formula; space group; method; result
Ti₂Ni₃CuAl₂; No. 156; r²SCAN; "C_abs/V of a small sphere in water (400–700 nm) 11 μm²/μm³; C_abs/V of a small sphere in water (700–1350 nm) 4.6 μm²/μm³"
CsBi₂Br₇; No. 2; r2SCAN+rVV10; "hydrostatic pressure coefficient of the energy gap -68.2 meV/GPa; computed bandgap volume deformation potential αV 1.07 eV; computed rate of change of the minimum vertical gap with the natural logarithm of volume 1.21 eV; bulk modulus of elasticity 15.6 GPa"